a single Ir adatom on Cu(111) / RPBE (remark: the same calculation in r2SCAN+rVV10 missed its lab check on metal adatoms) / E_ads (vs. isolated atom, negative = bound): -3.591 eV
Cu adatom on Hf(0001) / PBEsol (remark: the same calculation in r2SCAN+rVV10 missed its lab check on metal adatoms) / E_ads (vs. isolated atom, negative = bound): -3.954 eV
isolated Au adatom on H-terminated Si(100)-(2×1) (one H per dimer atom) / PBEsol (remark: the same calculation in r2SCAN+rVV10 missed its lab check on metal adatoms) / E_ads (vs. isolated atom, negative = bound): -2.321 eV
Cu monomer on Ta(110) with a quarter of the first-layer atoms replaced by In / r2SCAN+rVV10 (remark: this method missed its lab check on metal adatoms; the added element's arrangement is assumed) / E_ads (vs. isolated atom, negative = bound): -3.867 eV
lone Mo adatom on a double pseudomorphic Ag layer supported on Mo(110) / r2SCAN+rVV10 (remark: this method missed its lab check on metal adatoms; the added element's arrangement is assumed) / E_ads (vs. isolated atom, negative = bound): -2.146 eV
Cu/1T-HfS2 monolayer (single adatom) / rev-vdW-DF2 (remark: the same calculation in r2SCAN+rVV10 missed its lab check on metal adatoms) / E_ads (vs. isolated atom, negative = bound): -2.585 eV
lone molybdenum adatom on a pseudomorphic Rh monolayer film on Ir(111) / r2SCAN+rVV10 (remark: this method missed its lab check on metal adatoms; the program warned about an electronic state; the added element's arrangement is assumed) / E_ads (vs. isolated atom, negative = bound): -4.470 eV
single Cu adatom on bare α-quartz SiO2(0001), closed by siloxane bridges / HSE06+D3(BJ)//r2SCAN+rVV10 (remark: the same calculation in r2SCAN+rVV10 missed its lab check on metal adatoms) / E_ads (vs. isolated atom, negative = bound): -0.119 eV
single Ir atom adsorbed on the Co(0001) surface at a biaxial tensile strain of 1.5% / r2SCAN+rVV10 (remark: this method missed its lab check on metal adatoms) / E_ads (vs. isolated atom, negative = bound): -5.914 eV
a single Ta adatom on TiN(111), with a full layer of NH in the places of the next N / rev-vdW-DF2 (remark: the same calculation in r2SCAN+rVV10 missed its lab check on metal adatoms; the adatom is metastable, as it's lower once it enters or rearranges the surface; it has partly or wholly broken a bond of the surface; an idealized termination) / E_ads (vs. isolated atom, negative = bound): -7.802 eV
single Ni adatom on a pseudomorphic monolayer Ni film on Ru(0001) / PBEsol (remark: the same calculation in r2SCAN+rVV10 missed its lab check on metal adatoms; it's partly embedded in the top layer; the added element's arrangement is assumed) / E_ads (vs. isolated atom, negative = bound): -4.404 eV
isolated Si adatom on clean Ta-terminated θ-TaN(0001) / r2SCAN+rVV10 (remark: not checked against measurements; the program warned about an electronic state; the slab's magnetism may be an artefact) / E_ads (vs. isolated atom, negative = bound): -5.656 eV
Mo monomer on W(110) with a quarter of the first-layer atoms replaced by Sn / PBEsol (remark: the same calculation in r2SCAN+rVV10 missed its lab check on metal adatoms; the added element's arrangement is assumed) / E_ads (vs. isolated atom, negative = bound): -5.379 eV
Pt adatom on Ni(110) / r2SCAN+rVV10 (remark: this method missed its lab check on metal adatoms) / E_ads (vs. isolated atom, negative = bound): -6.057 eV
single adatom of Pt on a one-layer-thick WSe2 sheet / HSE06+D3(BJ)//r2SCAN+rVV10 (remark: the same calculation in r2SCAN+rVV10 missed its lab check on metal adatoms) / E_ads (vs. isolated atom, negative = bound): -2.693 eV
a single Co adatom on graphene / r2SCAN+rVV10 (remark: this method missed its lab check on metal adatoms; functionals disagree on its spin) / E_ads (vs. isolated atom, negative = bound): -0.811 eV